{"formula": "α-cristobalite SiO2(101) with 4.9 single silanols per nm²", "case": "band of the rock of CH3 bonded to Si (2 modes per cell) at the reacting site after the step O-H* + SiMe2(NMe2)2 → O-SiMe(NMe2)2* + CH4, 1.6 nm² cell", "xc": "rev-vdW-DF2", "remark": "such values missed their lab check in r2SCAN+rVV10; the product may have lower forms", "harmonic wavenumber (intensity-weighted mean) [cm-1]": 793}
{"formula": "β-Si3N4(0001) (NH2: 6.0 nm⁻², NH: 6.0 nm⁻²)", "case": "band of the scissor of NH2 bonded to Si (5 modes per cell) at the reacting site before the step N-H* + Hf(NEtMe)4 → N-Hf(NEtMe)3* + HNEtMe, cell area 1.5 nm²", "xc": "rev-vdW-DF2", "remark": "such values missed their lab check in r2SCAN+rVV10", "harmonic wavenumber (intensity-weighted mean) [cm-1]": 1482}
{"formula": "monoclinic HfO2", "sg": "P21/c", "case": "C on O's site next to a vacancy of O, charge +4, at a 4-fold site of O and a 3-fold site of O, C1 symmetry, local vibrational mode: the only one", "xc": "DFT-r2SCAN", "remark": "its lab check passed, but had no case like this", "harmonic wavenumber [cm-1]": 929, "harmonic wavenumber (¹³C in place of ¹²C at the defect's C) [cm-1]": 902}
{"formula": "clean Si(001)-2×1", "case": "band of the antisymmetric Ge-H stretch of GeH3 bonded to Ge (2 modes per cell) at the reacting site after the step GeH4(g) → GeH3* + H* (at neighbouring atoms of two dimers in one row (bare Si and bare Ge)), 2.4 nm² cell", "xc": "r2SCAN+rVV10", "remark": "the product may have lower forms", "harmonic wavenumber (intensity-weighted mean) [cm-1]": 2161, "anharmonic wavenumber (Morse estimate) [cm-1]": 2083, "harmonic wavenumber with D in place of H [cm-1]": 1540}
{"formula": "sapphire (Al2O3)", "case": "interstitial H atom (H_i), charge +1, C1 symmetry, local vibrational mode: the 3rd highest of 3, a bend or wag of H across its bond to O", "xc": "PBEsol at r2SCAN's lattice", "harmonic wavenumber [cm-1]": 975}
{"formula": "Si2N2O", "sg": "Cmc2_1, #36", "case": "N–O complex (NO–ON), charge 0, C1 symmetry, local vibrational mode: the highest of 2, an asymmetric Si-N-Si stretch", "xc": "DFT-r2SCAN", "remark": "its lab check passed, but had no case like this", "harmonic wavenumber [cm-1]": 1356, "harmonic wavenumber (¹⁵N in place of ¹⁴N at the defect's N) [cm-1]": 1322, "harmonic wavenumber (³⁰Si in place of ²⁸Si at a Si 1.59 Å from the defect's N) [cm-1]": 1350}
{"formula": "(2×1)-reconstructed Si0.5Ge0.5(100) surface with each dimer atom capped by a single H", "case": "band of the Ge-H stretch of GeH bonded to Ge and two Si (one mode per cell) at the reacting site after the step Si-H* + HfCl4 → Si-HfCl3* + HCl, cell area 1.2 nm²", "xc": "r2SCAN+rVV10", "remark": "one random arrangement of the alloy; the product may have lower forms", "harmonic wavenumber [cm-1]": 2086, "anharmonic wavenumber (Morse estimate) [cm-1]": 2007, "harmonic wavenumber with D in place of H [cm-1]": 1485}
{"formula": "otherwise H-covered Ge(110)", "case": "band of the Si-H stretch of SiH2 bonded to C and Ge (2 modes per cell) at the reacting site after the step SiH3CH3(g) → SiH2CH3* + H* (at two bonded surface atoms (bare Ge and bare Ge)), 1.4 nm² cell", "xc": "DFT-PBEsol", "remark": "the product may have lower forms", "harmonic wavenumber (intensity-weighted mean) [cm-1]": 2117}
{"formula": "gaseous SnF2Cl", "case": "name: chlorodifluorotin", "xc": "ωB97X-D3(BJ)", "harmonic wavenumber (mode 1 of 6 in ascending order) [cm-1]": 120, "harmonic wavenumber (mode 2 of 6 in ascending order) [cm-1]": 149, "harmonic wavenumber (mode 3 of 6 in ascending order) [cm-1]": 176, "harmonic wavenumber (mode 4 of 6 in ascending order) [cm-1]": 382, "harmonic wavenumber (mode 5 of 6 in ascending order) [cm-1]": 624, "harmonic wavenumber (mode 6 of 6 in ascending order) [cm-1]": 627}